{"compound": "BaSrF4", "space_group": "#123", "method": "DFT-PBE", "ΔE_mix vs. Fm-3m SrF2 and Fm-3m BaF2 [meV/atom]": 17.26}